LaYCr2O6 [P4/mmm] by DFT-LDA (remark: not the ground state) → magnetic moment 0.60 μ_B/atom